Calculated properties

Formula	Symmetry	System	Method	Remark	Result
Co/Si-terminated CoSi2(110) with H in a subsurface interstitial position	-	H coverage 9.9 atoms/nm² (8 per cell), most weakly bound atom at its most stable subsurface site within 2.15 Å of the surface, the rest staying adsorbed	rev-vdW-DF2	-	largest displacement of a host atom (in the cell, from all its H atoms together) 0.70 Å; strain energy of the host lattice (in the cell, from all its H atoms together) 0.91 eV
HfO2	Pca21	La on Hf's site next to Zr on Hf's site, charge 0, spin 1/2, about C1 symmetry, nucleus: Zr with 7 O at 1.98 to 2.31 Å, part of the defect, 3.69 Å from the atom with the most spin	DD-PBE0 on HSE06 geometries	a lower, rearranged state exists; the isotropic part is numerically unsure by about 3 MHz; the electron may be partly the host's own; the isotropic part lacks core polarization	isotropic ⁹¹Zr hyperfine coupling a 0.10 MHz
bare Re(0001)	-	ordered monolayer of the amine C4H11N (R-NH2 → RNH2*, R = butyl)	r2SCAN+rVV10 on rev-vdW-DF2 geometries	this kind of calculation missed its lab check	packing density with the lowest energy per molecule (out of 3.81, 4.36 and 5.08) 3.81 molecules/nm²
the transition state of the gas-phase oxidative addition WCp2 + Cl2 → WCp2Cl2	-	triplet path	ωB97X-D3(BJ)	-	Cl-Cl distance (breaking bond) 1.98 Å; Cl-Cl Mayer bond order (breaking bond) 1.09; W-Cl distance (shorter forming bond) 3.96 Å; W-Cl Mayer bond order (shorter forming bond) 0.02; W-Cl distance (longer forming bond) 5.18 Å; W-Cl Mayer bond order (longer forming bond) 0.00
Mo(acac)3 adsorbed on Mo(110) precovered with 1.1 acac per nm²	-	1.75 nm² cell, acac: acetylacetonate	rev-vdW-DF2	the layer rearranges into a higher form than its reference, and a lower one may exist; the search may have missed a lower arrangement of the layer	shortest bond from adsorbate Mo to surface Mo 2.61 Å; shortest bond from adsorbate C to surface Mo 2.25 Å; shortest bond from adsorbate H to surface Mo 2.09 Å; shortest bond from adsorbate O to surface Mo 2.11 Å; longest C-C bond length within the adsorbate 1.52 Å; longest Mo-O bond length within the adsorbate 2.15 Å
[Pd(C2H8N2)(OH)(H2O)]⁺ cation in water	-	square planar, singlet, ligand bound by 2 amine N; ligand, in any protonation state: ethylenediamine	ωB97M-V/SMD//B3LYP-D4 with no outer waters	-	lowest Wiberg bond order from Pd to the ligand's amine N 0.36; highest Wiberg bond order from Pd to the ligand's amine N 0.45; Wiberg bond order from Pd to hydroxide 0.44; Wiberg bond order from Pd to water 0.23
aqueous cleavage of the Si-O bond of Si(OH)3-OH by water (helped by H2PO4⁻)	-	plus 3 explicit H2O, etchant conc. 1 M, proceeding associatively	ωB97M-V/SMD//B3LYP-D4	this method missed its lab check; the change with temperature is unreliable	Gibbs energy barrier at 80 °C (largest rise from the reactants or any minimum reached first) 70.7 kJ/mol; log10 of the Eyring rate per bond in s⁻¹ (80 °C, 1 mol/L of etchant) 2.4; Gibbs energy barrier at 160 °C (largest rise from the reactants or any minimum reached first) 87.3 kJ/mol; log10 of the Eyring rate per bond in s⁻¹ (160 °C, 1 mol/L of etchant) 2.4
alpha-Al2O3	R-3c	Cl(O)-Y(Al), charge +2, spin 1/2, about C1 symmetry, nucleus: O with 3 Al at 1.87 to 2.00 Å, with the most spin	PBEsol on HSE06 geometries	-	isotropic ¹⁷O hyperfine coupling a -23.0 MHz; axial ¹⁷O hyperfine coupling b (A∥ = a + 2b) -77.9 MHz; quadrupole coupling eQVzz/h of ¹⁷O -7.32 MHz; net spin on the atom (in its Voronoi cell) 0.489 electrons